1. a-Ga2O3, O atom (neighbours Ga at 1.84 Å (which has 5 O), Ga at 1.93 Å (6 O), Ga at 2.12 Å (5 O), Ga at 2.15 Å (5 O)), defect-free, quenched sample 1: HSE06 ΔSCF on r2SCAN geometries (remark: not checked against measurements; a learned potential made the glass) O 1s core-level shift (CLS) from the mean O binding energy in the pristine film -0.24 eV
2. a-InGaZnO4 at a low density of 5.24 g/cm³, O atom (of a hydroxyl; neighbours In at 2.02 Å (which has 4 O), In at 2.12 Å (5 O); H at 0.996 Å; 1.0 Å from the defect) at interstitial H (charge +1; as a hydroxyl; nearest metals Zn at 2.4 Å, In at 2.5 Å, In at 2.7 Å, In at 2.7 Å and Zn at 3.6 Å): LAK ΔSCF on r2SCAN geometries (remark: a learned potential made the glass; without the cell's charged background, about 0.2 eV higher per unit of positive charge) O 1s core-level shift (CLS) from the mean O binding energy in the pristine film 1.03 eV
3. ZnO, Zn-site K, charge -1, atom: O with 3 Zn at 1.90 to 1.91 Å and 1 K at 2.42 Å, 2.4 Å from the defect: PBEsol ΔSCF on r2SCAN geometries (remark: such values missed their lab check) O 1s core-level shift relative to the perfect crystal -1.18 eV
4. (101) face of alpha-cristobalite SiO2 carrying 4.9 hydroxyls per square nanometre as single silanols, O atom (in a molecule with no bond to the surface; bonded to C; accepting 2 H bonds from O) of intact adsorbed EtCOOH, coverage 0.61 per nm²: HSE06 ΔSCF on r2SCAN+rVV10 geometries (remark: not checked against measurements) core-level O 1s binding-energy shift (relative to O bonded to C in gaseous EtCOOH) -0.09 eV
5. amorphous HfO2 on single-layer WSe2, O atom (bonded to 2 Hf at 1.94 to 1.98 Å with an angle of 109°; 3.0 Å from the defect's centre; 1.2 Å into the amorphous HfO2 from the interface) at an O dangling bond (backed by one Hf) with F in place of the O (charge 0; 1.3 Å into the amorphous HfO2 from the interface) in a stack: PBEsol ΔSCF on HSE06+D3(BJ) geometries (remark: atoms' shifts narrowly missed their lab check; one small model of the interface) O 1s chemical shift from the average binding energy in the bulk-like region of the amorphous HfO2 in the absence of the defect -0.81 eV, initial-state O 1s CLS vs. the mean line of the defect-free a-HfO2 interior -0.73 eV, screening contribution to the O 1s binding-energy shift with respect to the average inside the a-HfO2 without the defect -0.08 eV
6. magnesium oxide in Fm-3m, (V_O + F_O) complex, charge +1, atom: O with 6 Mg at 2.08 to 2.14 Å, 3.0 Å from the defect: HSE06 ΔSCF on r2SCAN geometries (remark: such values missed their lab check) O 1s core-level shift relative to the perfect crystal 0.34 eV
7. bilayer of a-SiO2 on top of a-InGaZnO4, O atom (bonded to 1 Si at 1.67 Å, 1 Ga at 1.87 Å and 1 In at 2.45 Å; at the interface) in a stack: r2SCAN ΔSCF on HSE06 geometries (remark: atoms' shifts narrowly missed their lab check; one small model of the interface) O 1s binding energy shift relative to the average inside the amorphous InGaZnO4 1.44 eV
8. m-HfO2(010) with TiN(001) top and bottom electrodes, O atom (bonded to 1 Hf at 1.94 Å, 1 Ti at 2.00 Å and 1 Y at 2.10 Å; bonded to the added Y; 1.9 Å into the monoclinic HfO2(010) from the electrode's outer plane) at Y on Hf's site (2.8 Å into the monoclinic HfO2(010) from the electrode's outer plane) in a stack: PBEsol ΔSCF on r2SCAN geometries (remark: atoms' shifts narrowly missed their lab check; one small model of the interface; the stack has a lower, rebuilt form) O 1s binding energy shift with respect to the same atom without the defect -0.54 eV, initial-state O 1s binding energy shift relative to the same atom in the defect-free structure -0.48 eV, contribution of final-state screening to the oxygen 1s XPS shift compared with the same atom without the defect -0.06 eV
9. amorphous In-Zn oxide (In:Zn = 1:1), O atom (neighbours In at 2.02 Å (which has 4 O), In at 2.04 Å (5 O), In at 2.27 Å (6 O)), defect-free, quenched sample 2: r2SCAN ΔSCF (remark: not checked against measurements; a learned potential made the glass) O 1s core-level shift (CLS) from the mean O binding energy in the pristine film 0.14 eV
10. clean Co(0001), O atom (bonded to H and C) of intact adsorbed acetic acid, coverage 1.19 per nm²: PBEsol ΔSCF on r2SCAN+rVV10 geometries (remark: not checked against measurements) binding-energy shift ΔEb of the O 1s photoemission peak after adding the work function of the surface without adsorbates, taking O attached to H and C in gas-phase AcOH as zero -1.42 eV
11. a-In–Ga–Zn–O with cation ratio In:Ga:Zn = 3:1:1, O atom (neighbours Ga at 1.86 Å (which has 4 O), In at 2.14 Å (6 O), In at 2.19 Å (6 O), In at 2.39 Å (4 O); 3.27 Å from the defect) at an O vacancy holding one H (charge -1; as H on metal; the missing O was bonded to 2 In and 2 Zn; nearest metals Zn at 2.0 Å, In at 2.3 Å, In at 2.4 Å, Ga at 2.5 Å and Zn at 2.6 Å): r2SCAN ΔSCF (remark: not checked against measurements; a learned potential made the glass; it may ionize in a larger cell; metals trap two of the electrons, and in HSE06 such forms are almost never as stable as charge +1; without the cell's charged background, about 0.2 eV higher per unit of positive charge) O 1s core-level shift (CLS) from the mean O binding energy in the pristine film 0.32 eV
12. monoclinic hafnium oxide, C_O defect, charge +4, on the O site with 3 Hf at 2.04 to 2.14 Å, atom: O with 1 C at 1.31 Å and 3 Hf at 2.22 to 2.59 Å, 1.3 Å from the defect: PBEsol ΔSCF on r2SCAN geometries (remark: such values missed their lab check) O 1s BE shift referenced to the same crystallographic site in the pristine host 3.87 eV, O 1s BE shift referenced to the mean over O sites in the pristine host 3.63 eV
13. monoclinic HfO2(001) on amorphous SiO2, O atom (bonded to 4 Hf at 2.07 to 2.30 Å; 2.1 Å from the defect's centre; 5.2 Å into the monoclinic HfO2 from the interface) at interstitial H (charge -1; 4.5 Å into the monoclinic HfO2 from the interface) in a stack: r2SCAN ΔSCF on HSE06 geometries (remark: atoms' shifts narrowly missed their lab check; one small model of the interface) shift in the oxygen 1s binding energy from its average in the interior of the monoclinic HfO2 in the structure without the defect -0.29 eV
14. a-In–Ga–Zn–O with cation ratio In:Ga:Zn = 2:1:2, hydroxyl's O at interstitial H (charge +1): r2SCAN ΔSCF (remark: a learned potential made the glass; without the cell's charged background, about 0.2 eV higher per unit of positive charge; some sites aren't minima in HSE06; some sites include a lasting rearrangement of the glass) O 1s core-level shift (CLS) averaged over 14 sites and referenced to the mean O binding energy in the defect-free film 1.43 eV, O 1s core-level binding energy shift relative to the O average in the defect-free film (minimum over 14 sites) 0.78 eV, O 1s chemical shift with respect to the average O 1s binding energy in the defect-free film, highest of 14 sites 2.43 eV, mean core-level binding-energy shift ΔEB of O 1s (3 sites bonded to 2 In and 1 Zn, zero at the O average of the defect-free film) 1.08 eV, mean core-level binding-energy shift ΔEB of O 1s (3 sites bonded to 1 In and 1 Zn, zero at the O average of the defect-free film) 1.19 eV
15. model structure 3 for the SiO2-on-Si(001) system, O atom (bonded to 2 Si at 1.56 to 1.75 Å with an angle of 136°; 2.3 Å from the defect's centre; 3.1 Å into the amorphous SiO2 from the interface) at interstitial H (charge -1; 4.5 Å into the amorphous SiO2 from the interface) in a stack: r2SCAN ΔSCF on HSE06 geometries (remark: atoms' shifts narrowly missed their lab check; one small model of the interface) O 1s chemical shift from the average binding energy in the bulk-like region of the amorphous SiO2 in the absence of the defect -2.68 eV
16. a-In–Ga–Zn–O with cation ratio In:Ga:Zn = 1:1:4, O atom (neighbours Zn at 1.90 Å (which has 4 O), Zn at 1.91 Å (4 O), Zn at 1.92 Å (4 O); 3.19 Å from the defect) at an O vacancy holding one H (charge +1; as H on metal; the missing O was bonded to 1 Ga and 2 Zn; nearest metals Ga at 1.7 Å, Zn at 1.9 Å, Zn at 2.9 Å, Ga at 3.4 Å and Zn at 3.4 Å): r2SCAN ΔSCF (remark: not checked against measurements; a learned potential made the glass; without the cell's charged background, about 0.2 eV higher per unit of positive charge) O 1s core-level shift (CLS) from the mean O binding energy in the pristine film -0.80 eV
17. amorphous indium-zinc oxide (1:3 In:Zn), O atom (neighbours Zn at 1.99 Å (which has 4 O), Zn at 2.01 Å (4 O), Zn at 2.03 Å (3 O), Zn at 2.04 Å (4 O); 3.33 Å from the defect) at an O vacancy holding two H (charge 0; as two H on metals; the missing O was bonded to 2 In and 2 Zn; nearest metals Zn at 1.9 Å, Zn at 2.3 Å, In at 2.4 Å, In at 2.6 Å and Zn at 2.7 Å): LAK ΔSCF on r2SCAN geometries (remark: not checked against measurements; a learned potential made the glass; includes a lasting rearrangement of the glass) O 1s core-level shift (CLS) from the mean O binding energy in the pristine film 0.07 eV
18. alpha-alumina, (V_O + C_O) complex, charge +2, atom: O with 1 C at 1.75 Å and 4 Al at 1.85 to 2.24 Å, 1.7 Å from the defect: PBEsol ΔSCF on r2SCAN geometries (remark: such values missed their lab check; less sure, as charge may have moved towards the hole) O 1s core-level shift relative to the perfect crystal 1.82 eV
19. amorphous In-Zn oxide (In:Zn = 2:1), O atom (of a hydroxyl; neighbours In at 2.14 Å (which has 6 O), In at 2.17 Å (6 O); H at 0.976 Å; 0.98 Å from the defect) at interstitial H (charge -1; as a hydroxyl; nearest metals In at 2.5 Å, In at 2.8 Å, In at 2.8 Å, In at 3.1 Å and In at 3.4 Å): HSE06 ΔSCF on r2SCAN geometries (remark: a learned potential made the glass; metals trap two of the electrons, and in HSE06 such forms are almost never as stable as charge +1; includes a lasting rearrangement of the glass; without the cell's charged background, about 0.2 eV higher per unit of positive charge) O 1s core-level shift (CLS) from the mean O binding energy in the pristine film 0.70 eV
20. amorphous HfO2 between TaN(001) electrodes with 4.8 more O per nm², O atom (bonded to 1 Ta at 1.97 Å and 2 Hf at 2.02 to 2.32 Å; 2.1 Å into the amorphous HfO2 from the electrode's outer plane) in a stack: PBEsol ΔSCF on r2SCAN geometries (remark: atoms' shifts narrowly missed their lab check; one small model of the interface; the stack has a lower, rebuilt form; the shift's zero is unsure by a few tenths of an eV) O 1s BE shift (reference: mean peak position in amorphous HfO2, 3–5.5 Å from the metal) -0.35 eV, initial-state shift of the oxygen 1s binding energy from its average in the amorphous HfO2 at distances of 3 to 5.5 Å from the metal -0.02 eV, screening contribution to the O 1s binding energy shift relative to the average at 3–5.5 Å from the metal in amorphous HfO2 -0.33 eV
21. pristine RuAl(110), O atom (bonded to C) of intact adsorbed Co(CO)3(NO), coverage 1.00 per nm²: PBEsol ΔSCF on r2SCAN+rVV10 geometries (remark: not checked against measurements; at best metastable, as a reacted form is lower; a charge-transfer final state, so the main line may lie higher) BE(O 1s) + Φ(adsorbate-free surface) − BE(O 1s, O bonded to C in Co(CO)3(NO) gas) -2.79 eV
22. bare GaAs(110), O atom (in O2; bonded to O, and to As and Ga of the surface) of reacted O3 (split into O2 (on As and Ga) and O (on Ga)), coverage 0.74 per nm²: HSE06 ΔSCF on r2SCAN+rVV10 geometries (remark: not checked against measurements; other products may be lower; less sure, as electrons probably drifted into a level that the hole pulls down) core-level O 1s binding-energy shift (relative to O bonded to 2 O in gaseous O3) -9.78 eV
23. amorphous HfO2 on amorphous Al2O3, O atom (bonded to 2 Al at 1.73 to 2.11 Å and 1 Hf at 2.00 Å; 3.4 Å from the defect's centre; 0.5 Å into the amorphous Al2O3 from the interface) at interstitial H (charge +1; 1.9 Å into the amorphous Al2O3 from the interface) in a stack: HSE06 ΔSCF (remark: atoms' shifts narrowly missed their lab check; one small model of the interface; the band offset between the layers probably has the wrong sign) O 1s chemical shift from the average binding energy in the bulk-like region of the amorphous HfO2 in the absence of the defect 1.09 eV
24. bilayer of a-Al2O3 on top of a-In3GaZn2O8, O atom (bonded to 3 Al at 1.73 to 2.07 Å; 4.2 Å into the amorphous Al2O3 from the interface) in a stack: r2SCAN ΔSCF on HSE06 geometries (remark: atoms' shifts narrowly missed their lab check; one small model of the interface; includes this model's interface dipole) O 1s binding energy shift relative to the average inside the amorphous In3GaZn2O8 0.44 eV